| formula | space group | system | theory | mean-field TC from linear-response exchange parameters [K] |
|---|---|---|---|---|
| KNiCrF6 | F-43m | transition: Curie | PBE+U linear response, mean field | 179 |